DFT results

formula	symmetry	method	remark	ω_max(Γ) [cm⁻¹]
Nb1 Ni2 O7 P1	Cm	PBEsol	not the ground state; without LO-TO splitting	1067
Cl6 Pb1 Rb1 Sb1	P312	PBEsol+D3	doubtful: it relaxed to a cell whose proportions differ from the given one's by over 8%; without LO-TO splitting	247